CoSeS (space group P3m1), ultrathin sheet, 1-layer / DFT-HSE06 (remark: doubtful) / work function: 5.94 eV